Computed values

crystal & space group & case & theory & typical Ir–Ir nearest-neighbor distance [angstrom] & typical d$_{NN}$(Ir→Si) [angstrom] & typical Si–Si nearest-neighbor distance [angstrom] \\
\hline
IrSi & #62 & randomly distributed Ir vacancies, Ir-site fraction 6%, overall site fraction 3.0/100 & PBEsol & 2.82 & 2.39 & 2.70 \\